1. Si dangling bond (backed by two Ge and one O) with added O near the interface of HfO2/SiO2 on Si0.75Ge0.25(001) strained to Si, depth 0.4 Å in Si0.75Ge0.25, interface 4 = lower (001) Si0.75Ge0.25 face meeting SiO2: HISS (remark: one site in one model; the site was built around H, so may be tight; a lower structure may be missing; the passivant also bonds to other atoms; includes a wider rearrangement of the stack; not checked against measurements) binding energy (positive if bound) relative to a free O atom (charge -1 before and after) 6.81 eV, binding energy (positive if bound) relative to a free O atom (Fermi level at the VBM of Si0.75Ge0.25) 5.70 eV, binding energy (positive if bound) relative to a free O atom (Fermi level at mid-gap of Si0.75Ge0.25) 6.36 eV, binding energy (positive if bound) relative to a free O atom (Fermi level at the CBM of Si0.75Ge0.25) 6.81 eV
2. regular C-C bond with added O near the interface of SiO2 on the polar faces of 4H-SiC (model 4), Si-face (0001) 4H-SiC under study at interface 1 with SiO2, defect depth 1.1 Å in the 4H-SiC: r2SCAN (remark: one site in one model; the defect moves or rebonds away from this site; not checked against measurements) binding energy (positive if bound) relative to a free O atom (charge 0 before and after) 4.42 eV, binding energy (positive if bound) relative to a free O atom (Fermi level at mid-gap of 4H-SiC) 4.42 eV, binding energy (positive if bound) relative to a free O atom (Fermi level at the CBM of 4H-SiC) 4.42 eV
3. Si4O5N2/Si(001) interface, Si dangling bond (backed by three Si, a model of the Pb1 centre) with added O near the interface, in the silicon, 1.1 Å away from interface 2: r2SCAN (remark: one site in one model; the site was built around H, so may be tight; a lower structure may be missing; the passivant also bonds to other atoms; not checked against measurements) binding energy (positive if bound) relative to a free O atom (charge -1 before and after) 6.12 eV, binding energy (positive if bound) relative to a free O atom (Fermi level at the VBM of Si) 5.24 eV, binding energy (positive if bound) relative to a free O atom (Fermi level at mid-gap of Si) 5.62 eV, binding energy (positive if bound) relative to a free O atom (Fermi level at the CBM of Si) 6.00 eV
4. N vacancy with added O near the interface of SiO2 on the polar faces of GaN, at a depth of 1.3 Å in GaN, measured from interface 1 between its Ga face (0001) and SiO2: HSE06 (remark: one site in one model; the defect moves or rebonds away from this site; includes a wider rearrangement of the stack; its rebonding leaves an atom further out short of a bond; not checked against measurements) binding energy (positive if bound) relative to a free O atom (Fermi level at the VBM of GaN) 3.38 eV, binding energy (positive if bound) relative to a free O atom (Fermi level at mid-gap of GaN) 6.59 eV
5. Si dangling bond (backed by three N) with added O near the interface of SiO2 on Si3N4, d_int = 2.0 Å (in a-Si3N4, from interface #1): HISS (remark: one site in one model; the site was built around H, so may be tight; a lower structure may be missing; the defect moves or rebonds away from this site; not checked against measurements) binding energy (positive if bound) relative to a free O atom (charge 0 before and after) 5.50 eV, binding energy (positive if bound) relative to a free O atom (charge -1 before and after) 7.34 eV, binding energy (positive if bound) relative to a free O atom (Fermi level at the VBM of amorphous Si3N4) 3.98 eV, binding energy (positive if bound) relative to a free O atom (Fermi level at mid-gap of amorphous Si3N4) 6.56 eV, binding energy (positive if bound) relative to a free O atom (Fermi level at the CBM of amorphous Si3N4) 7.34 eV
6. N vacancy with added O near the interface of pseudomorphic Al0.25Ga0.75N on GaN(0001), at a depth of 1.6 Å in GaN, measured from interface 1 between its Ga face (0001) and Al0.25Ga0.75N: r2SCAN (remark: one site in one model; not checked against measurements) binding energy (positive if bound) relative to a free O atom (charge +1 before and after) 8.19 eV, binding energy (positive if bound) relative to a free O atom (Fermi level at the VBM of GaN) 8.19 eV, binding energy (positive if bound) relative to a free O atom (Fermi level at mid-gap of GaN) 8.19 eV, binding energy (positive if bound) relative to a free O atom (Fermi level at the CBM of GaN) 8.19 eV